HSEsol run on Cs2Si2Se5 (No. 121) finished: formation energy = -0.94 eV/atom
r2SCAN run on Fe3Ir2 (P-3m1) finished: formation energy = -0.05 eV/atom
r2SCAN run on LiZr2Tc (No. 123) finished: formation energy = -0.10 eV/atom
r²SCAN+rVV10 run on InVI3 (No. 148) finished: formation energy = -0.63 eV/atom
r²SCAN+U run on MoTcF7 (No. 5) finished: formation energy = -2.52 eV/atom
r²SCAN+U run on LiVTc2O6 (No. 1) finished: formation energy = -2.02 eV/atom
r2SCAN run on InAlP2 (I-42d) finished: formation energy = -0.56 eV/atom
r2SCAN run on sulvanite Cu3NbTe4 finished: formation energy = -0.36 eV/atom